DFT results

formula & space group & case & theory & remark & only stable charge state [e] \\
\hline
zinc-blende InAs & - & Pd on the In site & HSE & a lower state may be missing; a further charge may be stable; this method missed its lab check & 0.00 \\
GaSb-I & - & B on the Ga site & HSE & - & 0.00 \\
cubic GaP & - & Al on the Ga site & r2SCAN with HSE06 band edges & - & 0.00 \\
Cu2O & Pn-3m & Au on Cu's site & HSE & a further charge may be stable & 0.00 \\
In$_{4}$AsP$_{3}$ & No. 215 & O interstitial, ordered phase of the alloy & HSE & a lower state may be missing; this method missed its lab check & 0.00 \\
tetragonal PbTiO$_{3}$ & - & Zr on the Ti site & DD-RSH-CAM & - & 0.00 \\
GeSi3 & P-4m2 & Ru on Ge's site, an ordered alloy & DD-RSH-CAM & a further charge may be stable; this method missed its lab check & 0.00 \\
cubic BAs & No. 216 & O interstitial & HSE & a further charge may be stable; a lower state may be missing; this method missed its lab check & 0.00 \\
alpha-SnO & - & Mg on the Sn site & HSE & this method missed its lab check & 0.00 \\
monoclinic As$_{2}$Te$_{3}$ & - & In on the As site, 4i Wyckoff site, 6 Te neighbours, mean distance 2.87 Å & r2SCAN+rVV10 with HSE06 band edges & a further charge may be stable; this method missed its lab check & 0.00 \\
wurtzite ZnO & - & Sr on the Zn site & r2SCAN with HSE06 band edges & - & 0.00 \\
zinc-blende ZnSe & F-43m & O on Se's site & DD-RSH-CAM & - & 0.00 \\
FeSi-type RuSi & - & Ge on the Si site & DD-RSH-CAM & this method missed its lab check & 0.00 \\
CuAu-ordered GaAlAs$_{2}$ & No. 115 & In on the Al site, ordered phase of the alloy & r2SCAN with HSE06 band edges & - & 0.00 \\
zinc-blende InP & No. 216 & Er on the In site & DD-RSH-CAM & - & 0.00 \\
cubic AlSb & - & La on the Al site & HSE & - & 0.00 \\